Calculated properties

According to a fit to the RPA's screening (on r2SCAN's bands), Al₂GeSe₄ [R3̄m, no. 166] has an inverse range of the screening of 1.18 Å⁻¹. At the a fit to the RPA's screening (on r2SCAN's bands) level, Mg₃Se₅Sr₂ [R3̄m, no. 166] shows an inverse range of the screening of 1.22 Å⁻¹. According to a fit to the RPA's screening (on r2SCAN's bands), F₄SnZn [C2/c, no. 15] has an inverse range of the screening of 1.34 Å⁻¹. At the a fit to the RPA's screening (on r2SCAN's bands) level, chalcopyrite GaInP₂ shows an inverse range of the screening of 1.21 Å⁻¹. According to a fit to the RPA's screening (on r2SCAN's bands), BN₂Na₃ [P2₁/c, no. 14] has an inverse range of the screening of 1.22 Å⁻¹. According to a fit to the RPA's screening (on r2SCAN's bands), MoS₂Se₂W [P6̄m2, no. 187] has an inverse range of the screening of 1.36 Å⁻¹. At the a fit to the RPA's screening (on r2SCAN's bands) level, sodium gallate [Pna2₁, no. 33] shows an inverse range of the screening of 1.32 Å⁻¹. According to a fit to the RPA's screening (on r2SCAN's bands), CaLi₂Mg₁₀N₁₂Sr₃Y₂ [C2/m, no. 12] has an inverse range of the screening of 1.31 Å⁻¹. At the a fit to the RPA's screening (on r2SCAN's bands) level, PZT 75/25 [Pm, no. 6] shows an inverse range of the screening of 1.36 Å⁻¹. At the a fit to the RPA's screening (on r2SCAN's bands) level, Cs2Pd3Te4 [Fmmm] shows an inverse range of the screening of 1.17 Å⁻¹. At the a fit to the RPA's screening (on r2SCAN's bands) level, lithium gallate [I4₁/amd, no. 141] shows an inverse range of the screening of 1.47 Å⁻¹. At the a fit to the RPA's screening (on r2SCAN's bands) level, AlCdSSb [R3m, no. 160] shows an inverse range of the screening of 1.17 Å⁻¹. According to a fit to the RPA's screening (on r2SCAN's bands), NaS₄Ti [C2/c, no. 15] has an inverse range of the screening of 1.19 Å⁻¹. At the a fit to the RPA's screening (on r2SCAN's bands) level, BeGa₂O₈Si₂ [I4₁/acd, no. 142] shows an inverse range of the screening of 1.50 Å⁻¹. At the a fit to the RPA's screening (on r2SCAN's bands) level, Ag₈Ba₃S₁₆Si₄Sr [P222, no. 16] shows an inverse range of the screening of 1.28 Å⁻¹. According to a fit to the RPA's screening (on r2SCAN's bands), Hf3CO4 [Pnma] has an inverse range of the screening of 1.49 Å⁻¹. At the a fit to the RPA's screening (on r2SCAN's bands) level, tetrafluoroethylene [P2₁/c, no. 14] shows an inverse range of the screening of 1.41 Å⁻¹. At the a fit to the RPA's screening (on r2SCAN's bands) level, Hg₄MgS₄Se [I4̄, no. 82] shows an inverse range of the screening of 1.18 Å⁻¹. According to a fit to the RPA's screening (on r2SCAN's bands), BeO₂Zn [Pna2₁, no. 33] has an inverse range of the screening of 1.48 Å⁻¹. At the a fit to the RPA's screening (on r2SCAN's bands) level, BaCaSi [P4/nmm] shows an inverse range of the screening of 1.13 Å⁻¹. According to a fit to the RPA's screening (on r2SCAN's bands), Ba8O(O2)7 [C2/m] has an inverse range of the screening of 1.39 Å⁻¹. At the a fit to the RPA's screening (on r2SCAN's bands) level, GeSi [R3̄m, no. 166] shows an inverse range of the screening of 1.21 Å⁻¹. At the a fit to the RPA's screening (on r2SCAN's bands) level, Bi4O5F2 [P21] shows an inverse range of the screening of 1.25 Å⁻¹. According to a fit to the RPA's screening (on r2SCAN's bands), Ga₂GeN₄Zn [P4̄2m, no. 111] has an inverse range of the screening of 1.43 Å⁻¹. According to a fit to the RPA's screening (on r2SCAN's bands), Na₂SSe [P3̄m1, no. 164] has an inverse range of the screening of 1.13 Å⁻¹. According to a fit to the RPA's screening (on r2SCAN's bands), CuAl2PN4 [Pmn21] has an inverse range of the screening of 1.43 Å⁻¹. At the a fit to the RPA's screening (on r2SCAN's bands) level, Sr3CaNb4Si2O14 [P21] shows an inverse range of the screening of 1.33 Å⁻¹. According to a fit to the RPA's screening (on r2SCAN's bands), gallium(III) sulfide [Cmc2₁, no. 36] has an inverse range of the screening of 1.24 Å⁻¹. According to a fit to the RPA's screening (on r2SCAN's bands), Ca2MgCdS4 [P4/mmm] has an inverse range of the screening of 1.28 Å⁻¹. At the a fit to the RPA's screening (on r2SCAN's bands) level, arsenolite (arsenic trioxide) shows an inverse range of the screening of 1.30 Å⁻¹. According to a fit to the RPA's screening (on r2SCAN's bands), As₂BeSi [Pmc2₁, no. 26] has an inverse range of the screening of 1.24 Å⁻¹. At the a fit to the RPA's screening (on r2SCAN's bands) level, α-Bi₂O₅Se [Aem2, no. 39] shows an inverse range of the screening of 1.29 Å⁻¹.